{"formula": "AlPd2Sc4", "sg": "R-3m, #166", "case": "(0001) surface, slab thickness = 14.7 Å", "xc": "rev-vdW-DF2", "remark": "doubtful: it includes the strain energy of another functional's geometry", "γ_surf [J m-2]": 1.06}
{"formula": "LaCaBa", "sg": "P4/nmm, #129", "case": "(100) surface, slab thickness = 5.9 Å", "xc": "r2SCAN+SOC", "γ_surf [J m-2]": 0.54}
{"formula": "CoNi5", "sg": "P4/mmm", "case": "(110) surface, 5.2 Å film", "xc": "PET-OMat-S (machine-learned potential)", "γ_surf [J m-2]": 2.49}
{"formula": "TiPd2In", "sg": "Fm-3m", "case": "(110) surface, 4.5 Å film", "xc": "r2SCAN+rVV10+SOC", "remark": "doubtful: it includes the strain energy of another functional's geometry", "γ_surf [J m-2]": 1.59}